First-principles data

crystal  space group  case  theory  remark  ¹⁷⁷Hf isotropic hyperfine parameter a_iso [MHz]  dipolar ¹⁷⁷Hf hyperfine coupling constant T (A∥ = a_iso + 2T) [MHz]
monoclinic hafnium oxide  P21/c  Nb_{Hf}–F_{O} pair, charge -1, spin 1/2, on the O site with 3 Hf at a mean 2.08 Å, about C1 symmetry, nucleus: Hf with 7 O at 2.08 to 2.25 Å, 3.21 Å from the atom with the most spin  r2SCAN on HSE06 geometries  hardly checked against measurements for such a metal; this charge is never the stable one; the isotropic part lacks core polarization  7.65  -1.76